DFT results

[r2SCAN on HSE06 geometries] ordered Hf₀.₅Zr₀.₅O₂ [Pc], Al_Hf–Y_Zr center, polar orthorhombic phase, Hf and Zr in alternate (001) planes, charge -1, spin 1/2, about C1 symmetry, nucleus: Zr with 7 O at 2.00 to 2.31 Å, 3.2 Å from the atom with the most spin (remark: this charge is never the stable one; the isotropic part is numerically unsure by about 3 MHz; the isotropic part lacks core polarization; in a test radical the isotropic part was over 25% off the all-electron value): isotropic hyperfine parameter a for zirconium-91 = 1.52 MHz
[PBEsol on HSE06 geometries] m-ZrO₂, F_O–Ti_Zr center, charge -1, spin 1, on the O site with 3 Zr at a mean 2.09 Å, about C1 symmetry, nucleus: Zr with 7 O at 2.09 to 2.27 Å, 3.28 Å from the atom with the most spin (remark: hardly checked against measurements for such a metal; the isotropic part is numerically unsure by about 3 MHz; the isotropic part lacks core polarization): isotropic hyperfine parameter a for zirconium-91 = 1.55 MHz
[PBEsol on HSE06 geometries] w-AlN, Zr_Al defect, charge -1, spin 1, about C3v symmetry, nucleus: Zr with 5 N at 2.14 to 2.66 Å, part of the defect and with the most spin (remark: hardly checked against measurements for such a metal; much of the isotropic part may be the PAW potential's error; the isotropic part is numerically unsure by about 3 MHz; the orbital term is left out, and may be large; the isotropic part lacks core polarization): isotropic hyperfine parameter a for zirconium-91 = 56.1 MHz
[PBEsol on HSE06 geometries] zircon-type ZrSiO₄, Al_Si–Hᵢ center, charge -1, spin 1/2, about C1 symmetry, nucleus: Zr with 8 O at 2.17 to 2.34 Å and 1 H at 2.49 Å, with the most spin (remark: hardly checked against measurements for such a metal; this charge is never the stable one; much of the isotropic part may be the PAW potential's error; the isotropic part is numerically unsure by about 3 MHz; the orbital term is left out, and may be large; the isotropic part lacks core polarization): isotropic hyperfine parameter a for zirconium-91 = 88.3 MHz